Calculated properties

Q: What does r2SCAN+rVV10 give for the (010) surface of BaPbHgO2Br2 (Cm) (4.1 Å film)?
A: The electron affinity (EA) is 2.6 eV.

Task: estimate the DFT (LDA) result for neutral antisite Te on the Se sublattice (next to 3 Mo) in a sheet of Mo2WSe3Te3 (calculated in a cell of 27 atoms) (remark: doubtful).
Answer: electron affinity (EA) 3.8 eV